DFT results

| compound | space group | system | functional | remark | result |
|---|---|---|---|---|---|
| amorphous HfSiO4 | - | one Kr atom, at one cell's bottleneck, in a ring of 3 Hf, 4 Si and 7 O atoms, centred 1.6 Å from the nearest atom of the undisturbed glass, closest contact Kr to O 2.69 Å, at the transition state | r2SCAN+rVV10 | a learned potential made the glass | ω_harm of the guest (highest mode, fixed host) 210 cm-1; 2nd highest harmonic vibrational wavenumber of the guest in the rigid glass 100 cm-1 |
| bare TiN(100) surface | - | ordered monolayer of the phosphonic acid C10H6F17O3P (R-PO(OH)2 → RPO3* + H2, R = 1H,1H,2H,2H-perfluorodecyl) | rev-vdW-DF2 | this kind of calculation missed its lab check | grafting density σ with minimum energy per molecule (σ = 2.8, 3.2 or 3.74) 2.80 molecules/nm² |
| low-density amorphous InGaZnO4 (5.24 g/cm³) | - | O atom (neighbours Ga at 1.82 Å (which has 4 O), Zn at 1.92 Å (4 O), Zn at 1.98 Å (3 O); 2.96 Å from the defect) at interstitial H (charge -1; as H on metal; nearest metals Zn at 1.6 Å, Zn at 1.7 Å, Ga at 2.7 Å, Zn at 3.1 Å and In at 3.1 Å) | LAK ΔSCF on r2SCAN geometries | not checked against measurements; a learned potential made the glass; usually not the lowest form at this charge; without the cell's charged background, about 0.2 eV higher per unit of positive charge | core-electron binding energy shift ΔCEBE of O 1s from the O mean in the defect-free film -0.26 eV |
| Cl on O's site in amorphous In-Ga-Zn oxide (In:Ga:Zn = 1:2:1) | - | at an O site originally bonded to Zn at 1.93 Å, Zn at 1.94 Å, Zn at 2.01 Å, Ga at 2.02 Å, Fermi level at the conduction band minimum, against ½Cl2 and ½O2 | HSE06 (relaxed in HSE06) | a learned potential made the glass; not checked against measurements; one site in one model | E_f (q = +1) 0.88 eV; E_f (q = -1) 3.11 eV |
| silicon vacancy defect at the (110)-oriented surface of CrB-type CaSi terminated by calcium atoms | - | ideal cut, lowest-energy termination | GGA-PBEsol | the same calculation in r2SCAN missed its lab check on pure metals' adatoms; its lowest form is Ca vacancy plus Ca on Si's site; uses lower magnetic states in which it wasn't relaxed; this ideal face wouldn't be stable in equilibrium | migration energy perpendicular to [001] 1.51 eV; Ea of diffusion ⊥ [001], formation energy included, stoichiometric crystal at 300 °C 2.11 eV; TS energy across [001] relative to the unreconstructed defect 1.31 eV |
| trigonal Ni2In3 | P-3m1, #164 | - | r2SCAN + Boltzmann transport | this method missed its lab check | electron mean free path λ along a at 295 K, from the ρλ product and the phonon-limited resistivity 20.2 nm; electron mean free path λ along c at 295 K, from the ρλ product and the phonon-limited resistivity 21.1 nm; current-weighted average electronic mean free path in the a direction at 295 K 21.6 nm; c-axis electron mean free path at 295 K (current-weighted average) 22.7 nm |
| freestanding (001)-oriented ZrO2 thin film 4 cation layers thick, cut from the ferroelectric orthorhombic Pca2_1 phase | - | polar axis c, with 1 × (OH⁻ added on the positive face and H⁺ added on the negative face) per 27 Å² cell | LDA on r2SCAN+rVV10 geometries | not checked against measurements | specific surface energy (mean of both faces, relative to the crystal and free H2O at 0 K) 1.24 J/m^2; energy with respect to the bulk monoclinic (P21/c) phase and isolated H2O at 0 K 557.7 meV per cation; E_rel of the parent crystal (reference: bulk monoclinic P21/c) 40.1 meV per cation |
| yttrium-doped ZrO2, monoclinic P21/c polymorph, 6.25% cation-site substitution, 1.56% of O sites vacant as compensation | - | clamped to the polar phase's (001) plane at 0% biaxial strain, in its own lowest orientation, one quasi-random Zr30Y2O63 cell | LDA | not checked against measurements | shortest pseudocubic lattice parameter 5.032 Å; middle pseudocubic lattice parameter 5.220 Å; longest pseudocubic lattice parameter 5.266 Å |
| the reaction CH3OH* → CH2OH* + H* on Co/Si-terminated CoSi2(110) | - | - | optB88-vdW//rev-vdW-DF2 | the same calculation in rev-vdW-DF2 missed its lab check | transition-state energy relative to the adsorbed reactant 1.26 eV; ETS relative to the gas-phase reactant 0.54 eV |
| bare Pt(111) surface | - | reaction Ru(tmm)(CO)3 → C7H5O3Ru* + H* (by C-H scission; Ru(tmm)(CO)3 = tricarbonyl(trimethylenemethane)ruthenium) at a full inhibitor layer of aniline (bound by aniline → aniline*; 1.8 per nm²), 1.67 nm² cell | r2SCAN+rVV10 | not checked against measurements; the inhibitors move aside, over an unknown barrier; the top may be a constrained point on the way into the layer | TS energy relative to separated reactants -0.19 eV; ΔE‡ shift of the TS level by the inhibitor (inhibited − uninhibited, best site on each) 2.84 eV |
| AlMe3 adsorbed on Co(0001), with a full layer of H in fcc hollows | - | coverage 1.19 per nm², intact | r2SCAN+rVV10 | - | Bader charge on the adsorbate (net, positive for electron loss) -0.01 e; ΔΦ 0.22 eV; unsigned net spin moment of the adsorbate by Hirshfeld population analysis 0.00 μB |
| pristine Rh(111) | - | F atom (in F3S; bonded to S; one of 3 alike) of reacted SF6 (split into F3S (on Rh) and 3 × F (on Rh)), coverage 1.01 per nm² | r2SCAN+rVV10 | other products may be lower | length of the F–S bond 1.59 Å; height relative to the topmost heavy atom of the surface before adsorption 3.0 Å |
| the aqueous conversion of [Cd(OH)2(H2O)4] (octahedral, singlet) to [Cd(OH)2(H2O)3] (trigonal bipyramidal, singlet) | - | balanced by liquid water | ωB97M-V/SMD//B3LYP-D4 with 12 explicit outer waters and a learned potential's vibrations | not checked against measurements; unsure by about 10 kJ/mol | ΔG°(25 °C) 7.0 kJ/mol |
| the gas-phase dissociative electron attachment e⁻ + MoCl5(NHMe) → MoCl5 + NHMe⁻ | - | - | r2SCAN-D4//ωB97X-D3(BJ) | not checked against measurements | thermochemical threshold Eth(0 K) 1.35 eV |
| MoO(OH)Cl2* → MoOCl2* + OH* on Si-terminated Mo5Si3(110) | - | - | r2SCAN+rVV10//rev-vdW-DF2 | this method puts whole depositions too far uphill; a bond is so stretched that an adsorbate may be little more than its pieces | energy change of the surface reaction, each species adsorbed on its own -0.14 eV |
| reaction CH3OH(g) → 1/4 CO2(g) + 3/4 CH4(g) + 1/2 H2O(g) | - | - | optB88-vdW//rev-vdW-DF2 | not checked against measurements | reaction energy (electronic) -0.68 eV; Gibbs reaction energy at 200 °C, all gases at 1 bar each -0.99 eV; Gibbs reaction energy at 300 °C, all gases at 1 bar each -1.04 eV; Gibbs reaction energy at 400 °C, all gases at 1 bar each -1.10 eV |